{"compound": "CdS3Se2Zn4", "space_group": "R3m", "method": "PBEsol", "mean atomic volume [Å3/atom]": 17.6}
{"compound": "V3RhPt4", "space_group": "Amm2", "system": "at 8 GPa", "method": "r²SCAN", "electronic density of states near the Fermi level (within about 0.2 eV) [states/eV per atom]": 0.952}
{"compound": "AlAs2In5P4", "space_group": "P3m1", "method": "r²SCAN", "crystal density [g/cm^3]": 4.710, "mean distance to the closest neighbouring atom [angstrom]": 2.528, "lattice constant a [angstrom]": 4.170, "cell length c [angstrom]": 20.48, "average distance from the As site to its 4 nearest neighbors [angstrom]": 2.604}
{"compound": "AuNi5Pt4", "space_group": "P4/mmm", "method": "EAM (force field)", "elastic tensor component C44 [GPa]": 79.84, "VRH Poisson's ratio": 0.376, "polycrystalline P-wave velocity [km/s]": 4.058, "transverse wave speed c_T in a polycrystalline solid [km/s]": 1.810, "Debye temperature from elastic wave velocities [K]": 259.3}